1. Cl/Ge(100)-(2×1) (two Cl per dimer, one on each atom), recoil ejection of Ge from the surface, outward normal recoil of Ge (4 Ge-Ge surface bonds, depth 3.28 Å below the top atom), cell area 1.28 nm², 0 K: r2SCAN molecular dynamics (remark: not checked against measurements) outward kinetic energy of escaped germanium (estimated, 10.42 eV recoil) 0.07 eV